Simulation summary

[r²SCAN+rVV10] BaCa2Se4Zn (No. 63), neutral V_Zn, supercell size: 32 atoms, reference: pure elements: E_f = 3.5 eV
[HSE06] Mg6PdRh2 (No. 164), Zn_Mg (next to 3 Mg, 1 Pd and 3 Rh), 1/24 substitution: substitutional energy = -0.1 eV
[r²SCAN+rVV10] ordered LaFeSi1.25Ge0.75 (No. 8): near-Fermi-level density of states (DOS, window half-width ≈ 0.4 eV) = 0.523 states/eV per atom
[r2SCAN] O4SnSr2 (No. 138), Bi_Sr, 1/8 substitution: lattice constant a = 5.837 Å, lattice parameter c = 12.54 Å, mean dopant–neighbour distance over the 7 closest atoms = 2.610 Å, volume change per atom = 2.540 %